Simulation summary

Ni3PdAg [C2/c] was studied in r²SCAN (remark: without LO-TO splitting), where its top zone-centre optical mode equals 263 cm⁻¹. Within PBEsol, CsSnCl2Br [Cm] (remark: without LO-TO splitting) is found to have a top zone-centre optical mode of 91 cm⁻¹. GeZr2S3Se3 [P3m1] (under biaxial strain of +1.5% in the (10-10) plane) was studied in r2SCAN+rVV10 (remark: without LO-TO splitting), where its top zone-centre optical mode equals 339 cm⁻¹. Al6P5As [P-4m2] was studied in r²SCAN (remark: without LO-TO splitting), where its top zone-centre optical mode equals 485 cm⁻¹. Within r²SCAN, Na2PbSnCl6 [R3] (remark: without LO-TO splitting) is found to have a top zone-centre optical mode of 232 cm⁻¹. Within PBEsol, TiSi2C3 [P3m1] (remark: without LO-TO splitting) is found to have a top zone-centre optical mode of 819 cm⁻¹. In2GaTeSe2 [P3m1] (+0.8% uniaxial strain along [11-20]) was studied in rVV10 (remark: without LO-TO splitting), where its top zone-centre optical mode equals 238 cm⁻¹. HfPdGeSi [Pmn21] (at the lattice parameters of TiPdGeSi) was studied in r²SCAN (remark: without LO-TO splitting), where its top zone-centre optical mode equals 395 cm⁻¹. Within MACE-MPA-0 (machine-learned potential), Li2InGaS4 [I-4] (remark: without LO-TO splitting) is found to have a top zone-centre optical mode of 369 cm⁻¹. InAl3PAs3 [Pmm2] (at 4 gigapascals) was studied in r2SCAN+D3(BJ)-ATM (remark: without LO-TO splitting), where its top zone-centre optical mode equals 444 cm⁻¹. Within HSE06, RhAu [I41/amd] (at the lattice parameters of RhPt) (remark: without LO-TO splitting) is found to have a top zone-centre optical mode of 244 cm⁻¹. Within PBEsol, Ge4SSe2Te [Cmmm] (remark: without LO-TO splitting) is found to have a top zone-centre optical mode of 181 cm⁻¹.